C in Fd-3m, interstitial C, net spin 1 μB at charge -1 and 0 μB at charge -2, in a metastable form at charge -2 | HISS (remark: one charge would lose its carrier to a band; such barriers missed their lab check, and real ones can be far lower) | classical electron-capture energy barrier from the crossing of the configuration-coordinate curves, initial charge -1: 0.04 eV | electron capture barrier from Marcus theory (initial charge state -1): 0.04 eV
sapphire (alumina), Mn incorporated on the Al sublattice, spin magnetic moments of 3 and 4 μB in charge states +1 and 0, respectively | DD-r²SCAN (remark: such barriers missed their lab check, and real ones can be far lower) | classical barrier to hole trapping by the defect in charge state 0, from configuration-coordinate curves: 0.71 eV | Marcus activation energy for hole capture by the defect in charge state 0: 0.46 eV
monoclinic hafnium oxide, N incorporated on the O sublattice paired with an O-site vacancy, O sites with 3 Hf ligands, mean bond length 2.08 Å, and 3 Hf ligands, mean bond length 2.08 Å, net spin moment 0 μB when the charge is +3 and 1 μB when it is +2, metastable geometry at charge +2 | HSE06 (remark: one charge is never the lowest (negative U); the host also self-traps holes; such barriers missed their lab check, and real ones can be far lower) | classical barrier to hole trapping by the defect in charge state +2, from configuration-coordinate curves: 1.50 eV | Marcus activation energy for hole capture by the defect in charge state +2: 1.31 eV
baddeleyite (zirconia), Pd incorporated on the Zr sublattice, M_tot = 1 μ_B at q = -1, M_tot = 0 μ_B at q = -2, metastable state at q = -2 | r2SCAN (remark: a lower electronic state was found; the host also self-traps holes; such barriers missed their lab check, and real ones can be far lower) | classical barrier to hole trapping by the defect in charge state -2, from configuration-coordinate curves: 0.93 eV | Marcus activation energy for hole capture by the defect in charge state -2: 0.86 eV
HZO (HfZrO4) in Pc, Mg incorporated on the Hf sublattice paired with an O-site vacancy, at an O site coordinated by 2 Hf and 1 Zr (mean distance 2.11 Å), magnetic moment 0 μB in charge state +2 and 1 μB in charge state +1 | HSE06 (remark: one charge is never the lowest (negative U); one vibration describes it poorly; the host also self-traps holes; such barriers missed their lab check, and real ones can be far lower) | classical barrier to hole trapping by the defect in charge state +1, from configuration-coordinate curves: 0.56 eV
zinc-blende SiGe, P incorporated on the Si sublattice paired with a Si-site vacancy, ordered alloy, total magnetic moment 0 μB for q = +1 and 1 μB for q = 0 | HSE06 (remark: the same atoms are lower as another defect; the spin is unsure; from an extrapolated curve; such barriers missed their lab check, and real ones can be far lower) | classical electron-capture energy barrier from the crossing of the configuration-coordinate curves, initial charge +1: 1.54 eV | classical barrier to hole trapping by the defect in charge state 0, from configuration-coordinate curves: 0.01 eV
aluminum nitride (AlN), Ca incorporated on the Al sublattice paired with H at an interstitial site, M_tot = 0 μ_B at q = 0, M_tot = 1 μ_B at q = -1, metastable state at q = -1 | HSE06 (remark: one charge is never the lowest (negative U); one vibration describes it poorly; such barriers missed their lab check, and real ones can be far lower) | classical barrier to hole trapping by the defect in charge state -1, from configuration-coordinate curves: 0.75 eV
hexagonal La2O3 in P-3m1, Cu on La's site, net spin 1 μB at charge -1 and 0 μB at charge -2 | DD-r²SCAN (remark: it has rearranged away from the named sites; one vibration describes it poorly; the host also self-traps holes; such barriers missed their lab check, and real ones can be far lower) | classical barrier to hole trapping by the defect in charge state -2, from configuration-coordinate curves: 0.99 eV | Marcus activation energy for hole capture by the defect in charge state -2: 0.20 eV
Cu2O in Pn-3m, Cl on O's site, net spin 0 μB at charge +1 and 1 μB at charge 0 | DD-r²SCAN (remark: it has rearranged away from the named sites; one charge is never the lowest (negative U); one vibration describes it poorly; from an extrapolated curve; such barriers missed their lab check, and real ones can be far lower) | classical electron-capture energy barrier from the crossing of the configuration-coordinate curves, initial charge +1: 0.28 eV | electron capture barrier from Marcus theory (initial charge state +1): 0.01 eV | Marcus activation energy for hole capture by the defect in charge state 0: 0.01 eV
bixbyite indium oxide, C incorporated on the O sublattice paired with H at an interstitial site, spin magnetic moments of 1 and 0 μB in charge states 0 and -1, respectively | r2SCAN (remark: one charge is never the lowest (negative U); the carrier changes its orbital on the way; such barriers missed their lab check, and real ones can be far lower) | classical electron-capture energy barrier from the crossing of the configuration-coordinate curves, initial charge 0: 0.21 eV | electron capture barrier from Marcus theory (initial charge state 0): 0.17 eV
diamond cubic Si in Fd-3m, Pt on Si's site next to Sb on Si's site, net spin 0 μB at charge +1 and 1 μB at charge 0 | HSE06 (remark: from an extrapolated curve; such barriers missed their lab check, and real ones can be far lower) | classical electron-capture energy barrier from the crossing of the configuration-coordinate curves, initial charge +1: 0.39 eV | classical barrier to hole trapping by the defect in charge state 0, from configuration-coordinate curves: 0.31 eV
hafnon (hafnium silicate), vanadium incorporated on the Hf sublattice, spin magnetic moments of 0 and 1 μB in charge states +1 and 0, respectively | HISS (remark: such barriers missed their lab check, and real ones can be far lower) | classical barrier to hole trapping by the defect in charge state 0, from configuration-coordinate curves: 0.01 eV | Marcus activation energy for hole capture by the defect in charge state 0: 0.01 eV
zinc oxide (ZnO), Ag incorporated on the Zn sublattice paired with an O-site vacancy, spin magnetic moments of 1 and 0 μB in charge states 0 and -1, respectively | HISS (remark: one charge is never the lowest (negative U); such barriers missed their lab check, and real ones can be far lower) | classical electron-capture energy barrier from the crossing of the configuration-coordinate curves, initial charge 0: 0.02 eV | electron capture barrier from Marcus theory (initial charge state 0): 0.02 eV | classical barrier to hole trapping by the defect in charge state -1, from configuration-coordinate curves: 0.63 eV | Marcus activation energy for hole capture by the defect in charge state -1: 0.43 eV
IGZO (InGaZnO4) in P2/m, N incorporated on the O sublattice paired with a Zn antisite on the Ga site, cations ordered, O site, first shell of 2 Ga + 2 Zn with mean distance 1.99 Å, m_tot = 2 μB at q = 0 and 1 μB at q = -1, metastable (not lowest-energy) state at q = -1 | r2SCAN (remark: one charge is never the lowest (negative U); the pair isn't bound at some charges; such barriers missed their lab check, and real ones can be far lower) | classical electron-capture energy barrier from the crossing of the configuration-coordinate curves, initial charge 0: 0.12 eV | electron capture barrier from Marcus theory (initial charge state 0): 0.16 eV | Marcus activation energy for hole capture by the defect in charge state -1: 0.00 eV
antiferrodistortive strontium titanate, Cr incorporated on the Ti sublattice, spin magnetic moments of 0 and 1 μB in charge states +2 and +1, respectively | DD-r²SCAN (remark: the same atoms are lower as another defect; a lower electronic state was found; depends on the cell's size; may include a distortion of the host itself; such barriers missed their lab check, and real ones can be far lower) | classical electron-capture energy barrier from the crossing of the configuration-coordinate curves, initial charge +2: 1.14 eV | electron capture barrier from Marcus theory (initial charge state +2): 1.14 eV | classical barrier to hole trapping by the defect in charge state +1, from configuration-coordinate curves: 0.02 eV | Marcus activation energy for hole capture by the defect in charge state +1: 0.02 eV
beta-Ga2O3 in C2/m, P on O's site, on the O site with 3 Ga neighbours at a mean 1.87 Å, net spin 1 μB at charge +2 and 0 μB at charge +1, in a metastable form at charge +2 | r2SCAN (remark: one charge is never the lowest (negative U); the host also self-traps holes; such barriers missed their lab check, and real ones can be far lower) | classical barrier to hole trapping by the defect in charge state +1, from configuration-coordinate curves: 0.07 eV
rutile (titanium dioxide), Mo incorporated on the Ti sublattice, spin magnetic moments of 0 and 1 μB in charge states +2 and +1, respectively | HSE06 (remark: depends on the cell's size; the host also self-traps holes; such barriers missed their lab check, and real ones can be far lower) | classical barrier to hole trapping by the defect in charge state +1, from configuration-coordinate curves: 0.43 eV | Marcus activation energy for hole capture by the defect in charge state +1: 0.31 eV
gallium nitride (GaN), Al incorporated on the Ga sublattice paired with Zn incorporated on the Ga sublattice, spin magnetic moments of 1 and 0 μB in charge states 0 and -1, respectively | HISS (remark: such barriers missed their lab check, and real ones can be far lower) | classical electron-capture energy barrier from the crossing of the configuration-coordinate curves, initial charge 0: 1.51 eV
cubic yttrium oxide, H at an interstitial site, M_tot = 1 μ_B at q = 0, M_tot = 0 μ_B at q = -1, metastable state at q = 0 | HSE06 (remark: one charge is never the lowest (negative U); the host also self-traps holes; from an extrapolated curve; such barriers missed their lab check, and real ones can be far lower) | classical barrier to hole trapping by the defect in charge state -1, from configuration-coordinate curves: 0.08 eV
zinc telluride (ZnTe), Zn-site vacancy, spin magnetic moments of 0 and 1 μB in charge states 0 and -1, respectively | HSE06 (remark: the spin is unsure; one vibration describes it poorly; such barriers missed their lab check, and real ones can be far lower) | classical electron-capture energy barrier from the crossing of the configuration-coordinate curves, initial charge 0: 0.09 eV
gallium arsenide (GaAs), Ga antisite on the As site paired with H at an interstitial site, spin magnetic moments of 1 and 0 μB in charge states 0 and -1, respectively | HSE06 (remark: from an extrapolated curve; such barriers missed their lab check, and real ones can be far lower) | classical barrier to hole trapping by the defect in charge state -1, from configuration-coordinate curves: 0.15 eV
CuAu-I ordered InGaAs2 in P-4m2, Sb incorporated on the Ga sublattice, spin magnetic moments of 0 and 1 μB in charge states +2 and +1, respectively | HISS (remark: such barriers missed their lab check, and real ones can be far lower) | classical electron-capture energy barrier from the crossing of the configuration-coordinate curves, initial charge +2: 0.00 eV | electron capture barrier from Marcus theory (initial charge state +2): 0.00 eV | classical barrier to hole trapping by the defect in charge state +1, from configuration-coordinate curves: 0.25 eV | Marcus activation energy for hole capture by the defect in charge state +1: 0.29 eV
gallium phosphide (GaP), interstitial P, M_tot = 0 μ_B at q = +1, M_tot = 1 μ_B at q = 0, metastable state at q = 0 | r2SCAN (remark: the carrier changes its orbital on the way; such barriers missed their lab check, and real ones can be far lower) | classical barrier to hole trapping by the defect in charge state 0, from configuration-coordinate curves: 0.60 eV
rutile germanium dioxide in P42/mnm, vanadium incorporated on the Ge sublattice, spin magnetic moments of 1 and 2 μB in charge states 0 and -1, respectively | r2SCAN (remark: such barriers missed their lab check, and real ones can be far lower) | classical electron-capture energy barrier from the crossing of the configuration-coordinate curves, initial charge 0: 0.07 eV | electron capture barrier from Marcus theory (initial charge state 0): 0.07 eV | classical barrier to hole trapping by the defect in charge state -1, from configuration-coordinate curves: 0.63 eV | Marcus activation energy for hole capture by the defect in charge state -1: 0.61 eV
wurtzite beryllium oxide in P63mc, B incorporated on the Be sublattice, M_tot = 1 μ_B at q = -2, M_tot = 0 μ_B at q = -3, metastable state at q = -2 | DD-r²SCAN (remark: one charge is never the lowest (negative U); one vibration describes it poorly; such barriers missed their lab check, and real ones can be far lower) | classical electron-capture energy barrier from the crossing of the configuration-coordinate curves, initial charge -2: 0.01 eV | electron capture barrier from Marcus theory (initial charge state -2): 0.00 eV
4H-silicon carbide, Mg incorporated on the Si sublattice paired with a Si-site vacancy, Si(k) and Si(k) sites, total magnetization 0 μ_B (q = 0) and 1 μ_B (q = -1), metastable structure at q = -1 | HSE06 (remark: the same atoms are lower as another defect; the spin is unsure; may be a broken-symmetry spin state; such barriers missed their lab check, and real ones can be far lower) | classical electron-capture energy barrier from the crossing of the configuration-coordinate curves, initial charge 0: 2.37 eV | electron capture barrier from Marcus theory (initial charge state 0): 0.81 eV | Marcus activation energy for hole capture by the defect in charge state -1: 1.03 eV
alpha-quartz silica in P3221, Si-site vacancy paired with H at an interstitial site, M_tot = 1 μ_B at q = -2, M_tot = 0 μ_B at q = -3, metastable state at q = -2 | HISS (remark: one charge is never the lowest (negative U); an unsure charge correction; such barriers missed their lab check, and real ones can be far lower) | classical electron-capture energy barrier from the crossing of the configuration-coordinate curves, initial charge -2: 1.14 eV | electron capture barrier from Marcus theory (initial charge state -2): 1.12 eV | Marcus activation energy for hole capture by the defect in charge state -3: 2.14 eV
β-silicon nitride, Tc incorporated on the Si sublattice, spin magnetic moments of 3 and 2 μB in charge states -4 and -5, respectively | r2SCAN (remark: one charge is never the lowest (negative U); an unsure charge correction; such barriers missed their lab check, and real ones can be far lower) | classical electron-capture energy barrier from the crossing of the configuration-coordinate curves, initial charge -4: 0.04 eV | electron capture barrier from Marcus theory (initial charge state -4): 0.05 eV
rutile SnO2 in P42/mnm, vanadium (V, which isn't a vacancy) on Sn's site, net spin 1 μB at charge +2 and 0 μB at charge +1 | HSE06 (remark: the carrier changes its orbital on the way; such barriers missed their lab check, and real ones can be far lower) | classical electron-capture energy barrier from the crossing of the configuration-coordinate curves, initial charge +2: 0.54 eV